First-principles data

compound; symmetry; case; observed; theory; remark; result
Cs₂CdCl₂Br₂; #139; -; -; SOGGA; -; "Voigt–Reuss–Hill shear modulus 7.00 GPa; E_VRH 18.62 GPa; c11 37.46 GPa; c12 10.01 GPa; c13 9.62 GPa"
Ti₄AuInN₂; #187; -; -; optB88-vdW; -; volume per atom 14 Å^3/atom
LaLuPt₂; #38; -; -; GGA-PBEsol; -; ΔEf -1.1 eV per atom
Rb₂AcBiS₄; #10; -; -; GGA-PBEsol; -; "lowest zone-center optical phonon frequency (negative if imaginary) 20.52 1/cm; mean electronic dielectric constant ε∞ 5.830; n_avg (long-wavelength limit, mean over directions) 2.415"
GeSi₇C₂; #160; at 6 GPa; -; PBEsol+D3(BJ); -; density of electronic states g(E) within roughly 0.2 eV on either side of the Fermi level 0.114 states/eV per atom
Ga₃NP₂; #44; -; -; MS-PBEl; -; theoretical direct band gap 0.579 eV
BaSi₂; #191; -3% biaxial strain in the (11-20) plane; -; LDA; doubtful; strain energy 13.38 meV atom⁻¹
CdZn2S3; P63mc; -; -; HSE; -; theoretical direct band gap 2.644 eV
IrSiTe; #14; -; -; r²SCAN; -; volume per atom 19 Å^3/atom
TiRhCuPb; #216; -; -; RPA@r²SCAN; -; ΔEf -0.2 eV per atom
NaBeP; #187; -; -; GGA-PBEsol; -; ΔEf -0.4 eV per atom
1T-PtSe₂; -; +1.5% uniaxial strain along [11-20]; -; vdW-DF2; -; lowest zone-center optical phonon frequency (negative if imaginary) 137.2 1/cm
BePbSb₂; #122; -; -; HSEsol; -; volume per atom 28 Å^3/atom
CaY₂InC; #123; -; -; r²SCAN; -; "density of electronic states g(E) within roughly 0.2 eV on either side of the Fermi level 0.811 states/eV per atom; unscreened plasma energy averaged over polarisation directions 2.585 eV; unscreened plasma energy in the basal plane 2.794 eV; ρ × λ (directional average) 19.94 10⁻¹⁶ Ω m²; basal-plane ρλ 17.70 10⁻¹⁶ Ω m²"
Li₅Cd₄; #164; -; -; r²SCAN; -; "phonon contribution to the basal-plane electrical resistivity at 300 K 10.99 μΩ·cm; c-axis resistivity due to electron-phonon scattering at 300 K 16.62 μΩ·cm; electron-phonon coupling parameter 0.465; electronic mean free path ℓ at 300 K 9.639 nm"
delafossite YCuO2; R-3m; -; YCuO2 (phase not stated): optical gap = 3.5 eV; M06-SX; -; theoretical VBM–CBM gap 4.3 eV
PbGeSe₂; #129; -; -; GGA-PBEsol; -; volume per atom 25 Å^3/atom
NbNi₄; #87; on the lattice of NbPt4; -; GGA-PBEsol; -; theoretical VBM–CBM gap 0.0 eV
α-NaFeO2-type SrHfN₂; -; -1% biaxial strain in the (0001) plane; -; HSE; -; theoretical VBM–CBM gap 0.9 eV
Co₂Sn₃Pb; #42; at 6 GPa; -; PET-OMat-S (machine-learned potential); -; volume per atom 18 Å^3/atom
Zn₅Se₃STe; #8; +1% biaxial strain in the (001) plane; -; LDA; -; "strain energy 1.254 meV atom⁻¹; direction-averaged in-plane stress σip (positive for tension) 0.903 GPa"
Mn₂FeNi; #25; at 2 GPa; -; GGA-PBEsol; -; volume per atom 10 Å^3/atom
Li₂InGaSe₄; #82; at 4.5 GPa; -; GGA-PBEsol; -; εs 9
Zr₂Se; #194; -; -; optPBE-vdW; -; density of electronic states g(E) within roughly 0.2 eV on either side of the Fermi level 0.526 states/eV per atom